First-principles data

1. P4/nmm TaMoN(001) on P43212 ZnP2(001): r²SCAN+rVV10 with HSE06 band edges (remark: this method failed a lab check: a barrier's change between two metals on one substrate) Schottky barrier to the conduction band 0.82 eV, Schottky barrier to the valence band 1.31 eV
2. largely disordered AlPt gate electrode on HfO₂: r²SCAN with HSE06 band edges (remark: a learned potential made the glass; doubtful) Schottky barrier to the valence band 4.241 eV
3. Zn(0001)/ZrN(110): r²SCAN+rVV10 ideal work of separation 2.31 J m⁻², adhesion energy Wad (capped at twice the metal's surface energy) 1.15 J m⁻², equilibrium wetting angle θeq 0 °, interface spacing 2.31 Å
4. crystalline Nb3ZrN4 on amorphous Al2O3 with 7 O/nm² between them: DFT-r2SCAN (remark: a learned potential made the glass; this method failed its lab check) effective work function (EWF) 5.276 eV
5. amorphous Lu0.5Sr0.5O0.91N0.23 on 4H-SiC: dielectric-dependent PBE0 (remark: a learned potential made the glass) calculated insulator band gap 3.013 eV
6. Ge/Si₀.₃₁₂₅Ge₀.₅₉₃₇₅Sn₀.₀₉₃₇₅ interface (substrate: Ge(001)): HSE06 with spin–orbit coupling conduction band step from Ge to Si₀.₃₁₂₅Ge₀.₅₉₃₇₅Sn₀.₀₉₃₇₅ 0.011 eV, valence band step from Si₀.₃₁₂₅Ge₀.₅₉₃₇₅Sn₀.₀₉₃₇₅ to Ge 0.111 eV, calculated energy gap of Ge 0.716 eV, calculated energy gap of Si₀.₃₁₂₅Ge₀.₅₉₃₇₅Sn₀.₀₉₃₇₅ 0.838 eV
7. tetragonal ZnSnAs₂(100)/cubic ZnSe(100) interface, coincidence cell 2: r²SCAN+rVV10 with dielectric-dependent hybrid r²SCAN band edges (remark: not checked against measurements) valence band step from ZnSe to ZnSnAs₂ 1.55 eV, conduction band step from ZnSe to ZnSnAs₂ -0.57 eV
8. orthorhombic GeAsSe(001)/cubic Y₂O₃(110) interface: r²SCAN+rVV10 with HSE06 band edges valence band step from Y₂O₃ to GeAsSe 0.44 eV, conduction band step from Y₂O₃ to GeAsSe -2.97 eV
9. tetragonal WSi₂(110) on tetragonal Si₃Ge(110) [diamond structure (100)]: r²SCAN+rVV10 shortest distance across the interface 2.42 Å, interface dipole potential -0.27 eV
10. hexagonal TlInS₂(0001) on rhombohedral InSe(0001): r²SCAN+rVV10 ideal work of separation 0.21 J m⁻², shortest distance across the interface 3.61 Å, interface dipole potential -0.23 eV
11. VPd₃ contact to BAs(001): DFT-r2SCAN interfacial energy γ 0.84 J m⁻²
12. P63/mmc MnBi(10-10) on P-4m2 AlInAs2(100) [zincblende (110)]: r²SCAN+rVV10 (remark: this method failed a lab check: work of separation) ideal work of separation 1.20 J m⁻²
13. YPb₃ contact to Ge(110): DFT-r2SCAN interfacial energy γ 0.03 J m⁻²
14. orthorhombic CaSO₄(001) covered by hexagonal Ti₂AlC(0001): r²SCAN+rVV10 with HSE06 band edges (remark: this method failed a lab check: a barrier's change between two metals on one substrate) Schottky barrier to the conduction band 2.06 eV, Schottky barrier to the valence band 6.16 eV
15. Fm-3m CeO2(111) on Fd-3m C(111): r²SCAN+rVV10 shortest distance across the interface 1.42 Å
16. Pm-3m LaAlO3(110) on Fm-3m GeTe(110): r²SCAN+rVV10 with HSE06 band edges valence band step from GeTe to LaAlO₃ -3.83 eV, conduction band step from GeTe to LaAlO₃ 0.76 eV
17. SiO₂(001) (I4̄2d)/cubic LuN(100) interface: r²SCAN+rVV10 with HSE06 band edges valence band step from LuN to SiO₂ -3.49 eV, conduction band step from LuN to SiO₂ 3.28 eV
18. CuGa₂ contact to GaN(101̄0): DFT-r2SCAN interfacial energy γ 1.19 J m⁻²
19. hexagonal WS₂(0001) on rhombohedral MgPSe₃(0001): r²SCAN+rVV10 ideal work of separation 0.28 J m⁻², shortest distance across the interface 3.53 Å, interface dipole potential 0.03 eV
20. crystalline Hf₃ZrN₄ gate electrode on HfSiO₄: DFT-r2SCAN (remark: a learned potential made the glass) work function of the metal surface exposed by separating the interface 4.938 eV, ideal work of separation with unrelaxed surfaces 0.880 J m⁻²
21. cubic SrPd₂(100) on cubic NaBr(100): r²SCAN+rVV10 shortest distance across the interface 2.80 Å, interface dipole potential 1.07 eV
22. substitutional Al at the SiO₂/Si(111) interface, Si site, graded interface model, 2D concentration of 0.65×10¹⁴ atoms per cm²: DFT-r2SCAN (remark: a nearly equal site gives another shift; an idealized interface; this method failed its lab check) impurity energy at the interface relative to the Si interior -1.27 eV, ΔV_dopant (electron energy, SiO₂ − Si) 0.61 eV
23. Ir3Ru on amorphous Al2O3: r²SCAN with HSE06 band edges (remark: a learned potential made the glass; doubtful) Schottky barrier to the valence band 3.373 eV
24. tetragonal RuO₂(100) on cubic SmRh(110): r²SCAN+rVV10 ideal work of separation 3.47 J m⁻², shortest distance across the interface 2.10 Å, contact potential difference V_CPD 2.39 eV